Calculated properties

PBEsol on HSE06 geometries gives Hf on Al's site next to a vacancy of Al in wurtzite AlN [P63mc] (charge -1, spin 1/2, about C1 symmetry, nucleus: Hf with 5 N at 1.93 to 2.54 Å, part of the defect, 4.3 Å from the atom with the most spin) (remark: the isotropic part lacks core polarization) an A<sub>iso</sub>(¹⁷⁷Hf) of -0.22 MHz and a ¹⁷⁷Hf anisotropic hyperfine parameter b (A∥ = a + 2b) of 0.11 MHz. RPBE//rev-vdW-DF2 gives the reaction Cu(hfac)2(g) + SiH4(g) → Cu(s) + SiH3OC(CF3)(CHC(CF3)(O))(g) + Hhfac(g) (Hhfac: hexafluoroacetylacetone (enol), hfac: hexafluoroacetylacetonate) (remark: this method missed its lab check, putting depositions too far uphill) an electronic energy change of the reaction, ΔE of -1.00 eV, a Gibbs free energy of reaction at 200 °C and 1 bar partial pressure of each gas of -1.15 eV, a Gibbs free energy of reaction at 300 °C and 1 bar partial pressure of each gas of -1.20 eV and a Gibbs free energy of reaction at 400 °C and 1 bar partial pressure of each gas of -1.25 eV. r2SCAN gives the Sn<sub>Nb</sub> defect in niobium mononitride [P-6m2] (rich limits set by the pure elements or spontaneous vacancies, ignoring other compounds) (remark: not checked against measurements) a Sn impurity formation energy in the Nb-rich limit, referenced to bulk Sn of 5.24 eV and a Sn impurity formation energy in the N-rich limit, referenced to bulk Sn of 2.58 eV. HSE06 gives interstitial O near the interface of amorphous HfO2 on amorphous In3GaZn2O8 (4.3 Å into the amorphous In3GaZn2O8 from interface 2, bonded to 1 In + 2 O at charge +2, bonded to 3 In + 1 Zn at charge -2) (remark: one site in one model; shallow levels aren't counted; includes a wider rearrangement of the stack; its depth differs with its charge) a stable charge state at the VBM of amorphous In<sub>3</sub>GaZn<sub>2</sub>O<sub>8</sub> of 2 e and a most stable charge state when E<sub>F</sub> lies at the CBM of a-In<sub>3</sub>GaZn<sub>2</sub>O<sub>8</sub> of -2 e. HSE06 predicts that the Mg<sub>In</sub>–Be<sub>In</sub> pair in indium(III) phosphide (in its lowest form at each charge) (remark: the pair may not be bound) has a shift of the defect formation energy on -1.5% hydrostatic volume change, q = -2, Fermi level pinned at the valence band maximum of -184 meV, a shift of the defect formation energy on +1.5% hydrostatic volume change, q = -2, Fermi level pinned at the valence band maximum of 171 meV, a strain-induced change in formation energy of the defect in charge state -2 with the Fermi level at the valence band maximum, most favourable orientation, (001) biaxial strain of -2% of -389 meV, a strain-induced change in formation energy of the defect in charge state -2 with the Fermi level at the valence band maximum, most favourable orientation, (001) biaxial strain of +2% of -60 meV, a ΔE<sub>form</sub> (-1% strain, uniaxial stress ∥ [110], q = -2, E<sub>F</sub> at VBM, most stable orientation) of -161 meV and a ΔE<sub>form</sub> (+1% strain, uniaxial stress ∥ [110], q = -2, E<sub>F</sub> at VBM, most stable orientation) of -17 meV. r2SCAN on r2SCAN+rVV10 geometries predicts that the reaction Si-O + CH3OH → Si-OCH3 + H-O of one molecule with one Si-O bond in amorphous SiO2 with one OH group to six Si (modelled as Si36O75H6) (at one 1.64 Å bond picked as typical, with the attacked Si bonded to 4 O, and the leaving O to 2 Si at an angle of 132° to the bond) (remark: barely checked against measurements; the glass is a bond-switching model; probably about 0.2 eV too low, to judge by coupled cluster on molecules; leaves out any barrier to the bond's final parting) has an activation barrier ΔE‡ referenced to the molecule's most stable precursor state at the bond of 2.06 eV. optB86b-vdW gives a bilayer of boron phosphide on MoSSe (S-Mo-Se from the bottom) in AbA Bc stacking (sites lettered from the bottom, anions in capitals, strained to a common lattice) (remark: not checked against measurements) an electrostatic potential jump from the vacuum below to the vacuum above of 885.0 mV, an interlayer shear mode of rigid layers of 30.3 cm⁻¹ and an ω<sub>LBM</sub> (rigid layers) of 58.0 cm⁻¹. rev-vdW-DF2 gives the band of the Hf-O stretch of O bonded to Hf and three La (mixed with the La-O stretch of O bonded to Hf and three La; one mode per cell) at the reacting site before the step O-H* + O-HfCl3* → (O)2HfCl2* + HCl (earlier: HfCl4 binds at O-H and loses Cl as HCl) on hydroxylated hexagonal La2O3(0001), with 10.0 OH per nm² (1.2 nm² cell) (remark: one of several forms of this termination) an average length of the stretching bonds of 1.964 Å. B3LYP-D4/C-PCM with no outer waters gives [Rh(NH<sub>3</sub>)(H<sub>2</sub>O)<sub>5</sub>]³⁺(aq) (octahedral, singlet) a bond length r(O-H) at the H bearing the most positive charge of 0.976 Å, a ZPVE of 448.9 kJ mol⁻¹ and a CN_Rh of 6. r2SCAN ΔSCF predicts that the Li<sub>Be</sub> defect in wurtzite beryllia (charge -1, atom: Be with 4 O at 1.58 to 1.67 Å, 2.7 Å from the defect) (remark: such values missed their lab check, which had only other elements; functionals differ on Be's initial-state shifts) has an initial-state Be 1s binding-energy shift with respect to the pristine crystal of -0.82 eV and a final-state contribution to the Be 1s core-level shift relative to the perfect crystal of 0.01 eV. rev-vdW-DF2 predicts that an adlayer of N(CH<sub>3</sub>)<sub>2</sub> on the Al-terminated (100) surface of NiAl (1.0 nm² cell) (remark: not checked against measurements) has an average formation energy per adsorbate at a coverage of 1.0 nm⁻², relative to gas-phase CH<sub>4</sub>, NH<sub>3</sub> and H<sub>2</sub> of 0.38 eV, an average formation energy per adsorbate at a coverage of 2.0 nm⁻², relative to gas-phase CH<sub>4</sub>, NH<sub>3</sub> and H<sub>2</sub> of 0.39 eV, an average formation energy per adsorbate at a coverage of 3.0 nm⁻², relative to gas-phase CH<sub>4</sub>, NH<sub>3</sub> and H<sub>2</sub> of 0.46 eV, an average formation energy per adsorbate at a coverage of 4.0 nm⁻², relative to gas-phase CH<sub>4</sub>, NH<sub>3</sub> and H<sub>2</sub> of 0.53 eV, an average formation energy per adsorbate at a coverage of 5.0 nm⁻², relative to gas-phase CH<sub>4</sub>, NH<sub>3</sub> and H<sub>2</sub> of 0.66 eV and an average formation energy per adsorbate at a coverage of 6.0 nm⁻², relative to gas-phase CH<sub>4</sub>, NH<sub>3</sub> and H<sub>2</sub> of 1.15 eV. HISS predicts that an O vacancy with added N near the interface of nitrided SiO2 on the polar faces of 4H-SiC (0.9 Å into the amorphous SiO2 from interface 1, the Si face, (0001), of 4H-SiC against nitrided SiO2) (remark: one site in one model; the same calculation in HSE06 missed its lab check) has a position of the 0/-1 charge transition level relative to the valence-band maximum of 4H-SiC of 1.78 eV.